Computed values

Within GGA-PBEsol, Au4Li2Pd [Immm] is found to have a longitudinal sound velocity vl (polycrystalline) of 3.454 km/s, a S-wave velocity of the polycrystalline material of 1.604 km/s and an elastic Debye temperature θD of 215.5 K.

Within GGA-PBEsol, Ba4La4SbAs3 [Amm2] (remark: doubtful: it relaxed to a cell whose proportions differ from the given one's by over 8%) is found to have a longitudinal sound velocity vl (polycrystalline) of 3.118 km/s, a S-wave velocity of the polycrystalline material of 1.640 km/s and an elastic Debye temperature θD of 170.2 K.

HfCa₆S₈ [Fm3̄m] was studied in GGA-PBEsol, where its longitudinal sound velocity vl (polycrystalline) equals 5.690 km/s, its S-wave velocity of the polycrystalline material equals 3.379 km/s and its elastic Debye temperature θD equals 389.9 K.

Cu2ZnCdGa2S6 [P1] was studied in GGA-PBEsol, where its longitudinal sound velocity vl (polycrystalline) equals 5.177 km/s, its S-wave velocity of the polycrystalline material equals 2.644 km/s and its elastic Debye temperature θD equals 328.2 K.

Within LDA, RuSr₂H₆ [Fm3̄m] is found to have a longitudinal sound velocity vl (polycrystalline) of 4.777 km/s, a S-wave velocity of the polycrystalline material of 2.774 km/s and an elastic Debye temperature θD of 406.6 K.

Within PET-OMAD-S (machine-learned potential), Sr₂NH [Fd3̄m] is found to have a longitudinal sound velocity vl (polycrystalline) of 4.834 km/s, a S-wave velocity of the polycrystalline material of 3.035 km/s and an elastic Debye temperature θD of 372.2 K.

Within r²SCAN, NiZrGe half-Heusler is found to have a longitudinal sound velocity vl (polycrystalline) of 6.023 km/s, a S-wave velocity of the polycrystalline material of 3.461 km/s and an elastic Debye temperature θD of 447.4 K.

Within MACE-MPA-0 (machine-learned potential), In₅As₂P₂Sb [P1] is found to have a longitudinal sound velocity vl (polycrystalline) of 4.045 km/s, a S-wave velocity of the polycrystalline material of 2.072 km/s and an elastic Debye temperature θD of 223.9 K.

B₅P₂AsSb₂ [C2] was studied in GGA-PBEsol, where its longitudinal sound velocity vl (polycrystalline) equals 7.612 km/s, its S-wave velocity of the polycrystalline material equals 4.854 km/s and its elastic Debye temperature θD equals 656.4 K.

Within GGA-PBEsol, Ga₃InRh₄Zr₄ [Imm2] is found to have a longitudinal sound velocity vl (polycrystalline) of 4.835 km/s, a S-wave velocity of the polycrystalline material of 2.175 km/s and an elastic Debye temperature θD of 284.6 K.

Within GGA-PBEsol, NbMn₂Ge [Ama2] is found to have a longitudinal sound velocity vl (polycrystalline) of 6.376 km/s, a S-wave velocity of the polycrystalline material of 3.308 km/s and an elastic Debye temperature θD of 470.1 K.

cubic AlLiK₂H₆ was studied in GGA-PBEsol, where its longitudinal sound velocity vl (polycrystalline) equals 6.362 km/s, its S-wave velocity of the polycrystalline material equals 4.022 km/s and its elastic Debye temperature θD equals 584.1 K.

Within GGA-PBEsol, Pt₃NiSi₄ [Pm] is found to have a longitudinal sound velocity vl (polycrystalline) of 5.221 km/s, a S-wave velocity of the polycrystalline material of 2.709 km/s and an elastic Debye temperature θD of 373.3 K.

Within GGA-PBEsol, Sr₂Ba₄N₃H₃ [C2/m] is found to have a longitudinal sound velocity vl (polycrystalline) of 3.600 km/s, a S-wave velocity of the polycrystalline material of 2.082 km/s and an elastic Debye temperature θD of 250.1 K.

Within r²SCAN, spinel Ga₂MgO₄ [Fd3̄m] is found to have a longitudinal sound velocity vl (polycrystalline) of 7.628 km/s, a S-wave velocity of the polycrystalline material of 4.085 km/s and an elastic Debye temperature θD of 622.3 K.

MoVSi₂Ge₂ [Aem2] was studied in GGA-PBEsol, where its longitudinal sound velocity vl (polycrystalline) equals 7.294 km/s, its S-wave velocity of the polycrystalline material equals 4.529 km/s and its elastic Debye temperature θD equals 620.7 K.

Within GGA-PBEsol, CuPt₆Co₅ [Cmmm] is found to have a longitudinal sound velocity vl (polycrystalline) of 4.920 km/s, a S-wave velocity of the polycrystalline material of 2.635 km/s and an elastic Debye temperature θD of 372.4 K.

Ga6As4PSb [P1] was studied in MACE-MPA-0 (machine-learned potential), where its longitudinal sound velocity vl (polycrystalline) equals 3.987 km/s, its S-wave velocity of the polycrystalline material equals 2.116 km/s and its elastic Debye temperature θD equals 243.5 K.

Within GGA-PBEsol, V₂Zn₂MgO₈ [C2/m] is found to have a longitudinal sound velocity vl (polycrystalline) of 6.668 km/s, a S-wave velocity of the polycrystalline material of 3.468 km/s and an elastic Debye temperature θD of 519.9 K.

Within PET-MAD-S 1.6 (machine-learned potential), InAlGa₆As₆Sb₂ [Pm] is found to have a longitudinal sound velocity vl (polycrystalline) of 4.496 km/s, a S-wave velocity of the polycrystalline material of 2.578 km/s and an elastic Debye temperature θD of 291.6 K.

Ga₄Zr₄TiHf [P4/m] was studied in r²SCAN, where its longitudinal sound velocity vl (polycrystalline) equals 5.477 km/s, its S-wave velocity of the polycrystalline material equals 3.217 km/s and its elastic Debye temperature θD equals 395.2 K.

Within HSE03, B₅P₂AsBiSb [P1] is found to have a longitudinal sound velocity vl (polycrystalline) of 7.065 km/s, a S-wave velocity of the polycrystalline material of 4.542 km/s and an elastic Debye temperature θD of 607.9 K.

Al₂In₃P₂N₂As [Pm] was studied in PET-OMAD-S (machine-learned potential), where its longitudinal sound velocity vl (polycrystalline) equals 5.329 km/s, its S-wave velocity of the polycrystalline material equals 2.753 km/s and its elastic Debye temperature θD equals 341.7 K.

MnRu2As [Fm-3m] was studied in PET-OMat-S (machine-learned potential), where its longitudinal sound velocity vl (polycrystalline) equals 5.436 km/s, its S-wave velocity of the polycrystalline material equals 2.748 km/s and its elastic Debye temperature θD equals 382.4 K.